With DFT-PBEsol, we obtain for triclinic SrMoW5S8 in P1, triclinic a volume per atom of 18.4 Å^3/atom.

With hybrid DFT (HSE06), we obtain for a hexagonal Mg3ZnAl3(0001) slab in P6_3/m, hexagonal (11.7 Å slab) a work function Φ of 3.76 eV.

Calculations on tetragonal MnCoPt6 in P4/mmm, tetragonal with PBEsol+DMFT (remark: not the ground state) yield a largest paramagnetic-state d-shell local moment at long times of 4.010 μB and a largest instantaneous d-electron local moment of 4.114 μB.

Calculations on a sheet of BiSeBr in P63mc (3 layers) with HSE06+D3 yield an energy of cleavage of 0.19 J m⁻².